According to vdW-DF2, CaV4O10 [Pmm2] (no spin) has a calculated electronic band gap of 0.00 eV. According to rev-vdW-DF2, Ba3C [No. 67] has a V/N of 41.4 Å^3/atom. At the r2SCAN level, BaAu2Ge [No. 194] (cell parameters taken from BaNi2Ge) shows a DOS near E_F (about ±0.2 eV) of 0.380 states/eV per atom. According to HSE06+BSE, SrGeN2O8 [No. 12] has a binding energy E_b of the lowest-energy direct exciton of 0.974 eV and an index of refraction at 589 nm (excitons included) of 1.901. At the MACE-MPA-0+D3(BJ) (machine-learned potential) level, CaZnPH [No. 166] shows an E_f of -0.78 eV atom⁻¹. According to r²SCAN+rVV10, Bi3InTe6 [No. 160] (remark: doubtful: it includes the strain energy of another functional's geometry) has an E_f of -0.29 eV atom⁻¹. At the PBEsol+DMFT level, MnPd2Co3 [No. 12] shows a long-time d-shell moment in the paramagnet (maximum over sites) of 3.805 μB and a largest instantaneous d-shell magnetic moment of 3.914 μB. At the BEEF-vdW level, VAu2 [No. 63] (-4.5% strain along [100], no Poisson relaxation) shows a DOS near E_F (about ±0.4 eV) of 0.860 states/eV per atom and a largest atomic spin magnetic moment of 1.822 μB. According to GAM, CsMg2I5 [No. 5] (remark: without LO-TO splitting) has a highest-frequency Γ mode without LO–TO splitting of 275 cm⁻¹. According to mTASK, gadolinium scandium oxide (GdScO3) [No. 194] has a net magnetic moment μ of 1.40 μ_B/atom. According to r2SCAN, InAlB2N4 [No. 121] has a V/N of 9.0 Å^3/atom. At the HSE06 level, MgYCu2 [P63/mmc] (at 5 GPa) shows a calculated electronic band gap of 0.00 eV.